Simulation summary

Q: What does DFT-LDA give for the (110) surface of CrNiN2 (space group I-42d) (9.1 Å film) (remark: doubtful)?
A: The work function Φ is 5.37 eV.

Task: estimate the DFT (r2SCAN) result for a (100)-oriented surface of In2STe2 (space group Imm2) (8.7 Å slab).
Answer: calculated VBM–CBM gap 1.77 eV

Q: What does r2SCAN+rVV10 give for Si substituting for Al (site 2 of 2) in Al4TiGeO10 (space group Amm2) (25% Si)?
A: The max. atomic spin moment m_s is 0.718 Bohr magnetons.

Task: estimate the PBE0 result for potassium copper niobium selenide (KCu2NbSe4) (space group Pm).
Answer: calculated largest energy gap near the Fermi level 3.219 eV and calculated energy separation between the highest filled and lowest empty states 3.219 eV

Task: estimate the DFT (PBEsol) result for a neutral Ti-site vacancy (site 3 of 3) in TaTi5C4Si2 (space group P-3m1) (supercell of 48 atoms).
Answer: electronic DOS in a window of about ±0.4 eV centered on the Fermi energy 0.334 states/eV per atom

Task: estimate the DFT (PBEsol) result for a thin film exposing the (010) face of potassium lithium antimonide (KLi2Sb) (≈14-Å-thick layer, indices in the ordered crystal's lattice basis).
Answer: unit-cell edge length a 4.744 angstrom, b lattice parameter 6.454 angstrom, average nearest-neighbor distance 2.910 angstrom and thickness between the outermost atoms 13.19 angstrom

Task: estimate the vdW-DF2 result for the Y-Fe-Sn compound Y6FeSn2 (space group P-62m).
Answer: net magnetization 0.04 μB/atom

Task: estimate the r2SCAN+rVV10 result for a neutral O vacancy (site 2 of 3) in Ca2Cr3O8 (space group C2/m) (26-atom cell) (remark: doubtful: the average over energy may be far from the value at the Fermi level itself, and can even change the other way).
Answer: electronic DOS in a window of about ±0.4 eV centered on the Fermi energy 0.290 states/eV per atom